Task: estimate the harmonic transition-state theory on rev-vdW-DF2 result for IrF* dissociation to Ir* and F* on Ir(211) at a preadsorbed B coverage of 16.4 nm⁻² (periodic surface cell of 1.09 square nanometres) (remark: this method missed its lab check on clean surfaces' barriers; the surface itself rearranges; an adsorbed state may be short-lived; the saddle has no imaginary mode on a rigid slab).
Answer: 300 °C reverse rate constant per site at unit coverages, log10(k/s⁻¹) -2.5

Q: What does harmonic transition-state theory on r²SCAN+rVV10//rev-vdW-DF2 give for the elementary step SiHCH3* + * → CH3* + SiH* on Si-terminated TaSi2(10-12) (remark: the same calculation in rev-vdW-DF2 missed its lab check on barriers)?
A: The 300 °C reverse rate constant per site at unit coverages, log10(k/s⁻¹) is 0.7.

Q: What does harmonic transition-state theory on RPBE//rev-vdW-DF2 give for the ligand dissociation step Al(CH3CH(CH2)CH3)2L* → Al(CH3CH(CH2)CH3)L* + CH3CH(CH2)CH3* (L = N,N'-dimethylacetamidinate) on Al/Rh-terminated RhAl(110) (Me-amd: N,N'-dimethylacetamidinate)?
A: The 300 °C reverse rate constant per site at unit coverages, log10(k/s⁻¹) is 0.7 and the log10 of the probability of reaction per surface impingement from the gas at 300 °C is -17.0.

Q: What does harmonic transition-state theory on rev-vdW-DF2 give for the reaction MoHCp2* → MoH(Cp)* + (Cp)* on Si-terminated hexagonal MoSi2(10-11) (remark: this method missed its lab check on barriers; a stray imaginary mode, so a lower structure may lie near; the surface itself rearranges; no saddle was found on the path)?
A: The 300 °C reverse rate constant per site at unit coverages, log10(k/s⁻¹) is 4.7.

Task: estimate the harmonic transition-state theory on r²SCAN+rVV10//rev-vdW-DF2 result for the reaction Al(N(CH3)2)2* + TiCpCl3* → Al(N(CH3)2)2Cl* + TiCpCl2* on Al-terminated γ-TiAl(110) (remark: the same calculation in rev-vdW-DF2 missed its lab check on barriers; the energy of spin polarization is rev-vdW-DF2's; close to its periodic image, so may depend on the cell's size; may be too high, as its change with spin is borrowed; the slab's lower magnetic state isn't used).
Answer: 300 °C reverse rate constant per site at unit coverages, log10(k/s⁻¹) 3.5

Task: estimate the harmonic transition-state theory on rev-vdW-DF2 result for Zn(C2H5)2F* → Zn(C2H5)F* + C2H5* on Mo(110) (remark: this method missed its lab check on barriers; only an estimate, as no saddle converged).
Answer: 300 °C reverse rate constant per site at unit coverages, log10(k/s⁻¹) 6.7

Q: What does harmonic transition-state theory on r²SCAN+rVV10//rev-vdW-DF2 give for the reaction SiH2F* → SiH2* + F* on Rh(211) (remark: the same calculation in rev-vdW-DF2 missed its lab check on barriers; only an estimate, as no saddle converged; the slab's lower magnetic state isn't used)?
A: The 300 °C reverse rate constant per site at unit coverages, log10(k/s⁻¹) is 5.3.

Q: What does harmonic transition-state theory on RPBE//rev-vdW-DF2 give for surface decomposition of SiCl4* to SiCl3* + Cl* on the Si termination of Mo5Si3(110)?
A: The 300 °C reverse rate constant per site at unit coverages, log10(k/s⁻¹) is -2.2 and the log10 of the probability of reaction per surface impingement from the gas at 300 °C is -13.3.

Task: estimate the harmonic transition-state theory on RPBE//rev-vdW-DF2 result for surface decomposition of CH3CHCH2* to CH3CHCH* + H* on the Si termination of CoSi2(111) (remark: the saddle has no imaginary mode on a rigid slab).
Answer: 300 °C reverse rate constant per site at unit coverages, log10(k/s⁻¹) 3.6 and log10 of the probability of reaction per surface impingement from the gas at 300 °C -12.8

Task: estimate the harmonic transition-state theory on RPBE//rev-vdW-DF2 result for the reaction H2* → 2 H* on Ru(0001) precovered with 1.9 dmbd per nm² (1.59 nm² cell, dmbd: 2,3-dimethylbutadiene).
Answer: 300 °C reverse rate constant per site at unit coverages, log10(k/s⁻¹) 7.4 and log10 of the reactive sticking coefficient at 300 °C, neglecting site blocking by the layer -0.5

Q: What does harmonic transition-state theory on RPBE//rev-vdW-DF2 give for CH3CH2CH2CH3* → CH3CH2CH2CH2* + H* on the Al-terminated θ-CuAl2(001) surface?
A: The 300 °C reverse rate constant per site at unit coverages, log10(k/s⁻¹) is 2.7 and the log10 of the probability of reaction per surface impingement from the gas at 300 °C is -18.2.

Q: What does harmonic transition-state theory on RPBE//rev-vdW-DF2 give for conversion of the ring species cyclo[CH2CH2CH2CHCH]* to cyclo[CH2CH2CHCHCH]* with release of H* onto Cu(111)?
A: The 300 °C reverse rate constant per site at unit coverages, log10(k/s⁻¹) is 9.2 and the log10 of the probability of reaction per surface impingement from the gas at 300 °C is -18.9.